According to r²SCAN+rVV10, the reaction SiMe3(NMe2) → SiMe3* + NMe2* (dissociative adsorption) on bare p(2×2) reconstruction of Si(100), dimers buckled (surface supercell of 1.18 nm²) has a transition-state interatomic distance of the Si–Si bond made in the reaction of 2.66 angstrom, a R(N-Si) in the transition-state geometry, new bond of 1.85 angstrom, a d(Si–N) at the TS (bond cleaved) of 2.32 angstrom and a lower bound on the magnitude of the imaginary frequency at the transition state of 147 cm^-1.